MEAM (force field) gives α-Ti (P63/mmc, hexagonal) (+5.4% [0001]/[1-100] shear strain) a strain energy per atom of 7.140 meV/atom and a shear stress σs of 2.638 GPa.

SevenNet-l3i5 (machine-learned potential) gives RuPtCu2Al8 (C2) (+0.5% biaxial strain in the (001) plane) a strain energy per atom of 0.251 meV/atom and a direction-averaged in-plane stress σip (positive for tension) of 0.509 GPa.